- Pd2InAl (Fm-3m): r2SCAN, from the optical spectrum Drude plasma frequency 8.24 eV
- PbGeTa2S4 (P-3m1): DFT (r2SCAN) volume 20.8 A^3/atom
- BiThO3(IO3) (Pca21): r2SCAN+D4 enthalpy of formation -1.97 eV atom⁻¹
- BrGaTe (Pnnm): r2SCAN+rVV10 density 4.98 g/cc, energy above the convex hull of competing phases -48 meV per atom, energy of cohesion 3.01 eV atom⁻¹ [observed: BrGaTe (phase not stated): density 4.83 g/cm³]
- HInSe$_{4}$Si (P2): r2SCAN+rVV10 energy above the convex hull of competing phases 107 meV per atom
- B$_{4}$C$_{4}$LaTh (P4/m): DFT (r2SCAN) 300 K resistivity of 8-nm-wide square nanowires calculated with the r²SCAN functional 40.2 μΩ-cm
- lead squarate (C2/m): DFT (r2SCAN) volume 14.9 A^3/atom
- Al$_{2}$CaPd$_{2}$ (I4/mmm): DFT (r2SCAN) enthalpy of formation -0.78 eV atom⁻¹
- AlCCl$_{2}$NS (Pm): r2SCAN+rVV10 computed bandgap energy 2.57 eV
- BBe$_{2}$Co$_{2}$Ni (Cmcm): DFT (r2SCAN) volume 8.1 A^3/atom
- OsPTe (P21/c): DFT (r2SCAN) enthalpy of formation -0.43 eV atom⁻¹
- KLi3TiS4 (P-43m): G0W0@r2SCAN minimum direct gap from r²SCAN-based G₀W₀ 5.30 eV, energy of the minimum direct gap above E$_{g}$ in r²SCAN-based G₀W₀ 0.25 eV
- MgHgO2 (R-3m): DFT (r2SCAN) conduction-band effective mass 0.49 m₀
- Nb$_{3}$S$_{6}$Sb (Cm): hybrid DFT (HSE06) computed minimum vertical gap between the valence and conduction bands 0.73 eV
- C54 titanium digermanide (Fddd): DFT (r2SCAN) fraction of incident solar radiation absorbed by a flat surface 43 %, negative of the ratio of the real to the imaginary part of the permittivity at 300 nm 0.13, reflectivity R(λ = 300 nm) 53 %, luminous transmittance in daylight (10 nm film) 20 %, reflectance difference between polarizations at 300 nm 19 points, intermediate principal plasma energy normalized to the largest 0.97
- LiN$_{3}$Nb$_{2}$ (Immm): DFT (r2SCAN) volume 10.0 A^3/atom